Calculated properties

Calculations on LaCm2N3 (C2/m) with r2SCAN yield a mean La Bader volume of 19.1 Å3, a mean Bader volume per curium atom of 18.1 Å3 and a mean N Bader volume of 15.2 Å3.